crystal & symmetry & case & method & remark & result \\
\hline
Al$_2$GeSe & #122 & Se vacancy (VSe) & r²SCAN with HSE06 band edges & further charges may be stable & luminescence band width at 300 K for capture of an electron by the defect with charge +2 0.32 eV \\
C15 Laves phase BaPt$_2$(100) slab & - & terminated by half a plane of Ba, with 2 Pt beneath & r²SCAN & - & surface formation energy 0.94 J/m² \\
InS & R3m & As on S's site, site 3a at 0 0 0.5, in the growth that favours it most & r²SCAN+rVV10 with HSE06 band edges & - & E$_f$(q = 0, E$_F$ = E$_{VBM}$) 1.48 eV; E$_f$(q = -1, E$_F$ = E$_{VBM}$) 1.79 eV \\
Li$_4$NpO$_5$(110) slab & #87 & Li-terminated, with O and Li beneath, from the bulk band edges & r²SCAN & - & ionization potential (IP) 5.16 eV \\
Ba2LaAg5S6 & C2/m & La vacancy & r²SCAN with HSE06 band edges & further charges may be stable & E$_{ZPL}$ (electron capture, initial charge +1) 1.39 eV; relaxation energy for electron capture in charge state +1 1.13 eV; average vibrational quantum for electron capture by a centre of charge +1 19 meV; lower limit on the Huang–Rhys factor for electron capture by a center of charge +1 58.7; classical ΔE$_b$ for nonradiative electron capture at charge +1 0.02 eV \\
Ba$_3$In$_2$P$_4$ & #15 & Ba vacancy (VBa), site 4e at 0 0.1 0.25 & r²SCAN+rVV10 with HSE06 band edges & - & luminescence band width at 300 K for capture of an electron by the defect with charge +4 0.44 eV \\
germanium-I & - & substitutional Ga atom next to a vacancy (GaGe–VGe) & HSE06 & - & trap level E$_t$ − E$_v$ (0/-) 0.15 eV; trap depth E$_c$ − E$_t$ (0/-) 0.60 eV; trap level E$_t$ − E$_v$ (-/2-) 0.37 eV; trap depth E$_c$ − E$_t$ (-/2-) 0.38 eV; trap level E$_t$ − E$_v$ (2-/3-) 0.58 eV; trap depth E$_c$ − E$_t$ (2-/3-) 0.17 eV \\
CaFeO$_3$ (calcium ferrate(IV)) & #62 & - & r²SCAN & - & formation energy from the elements -2.27 eV atom⁻¹ \\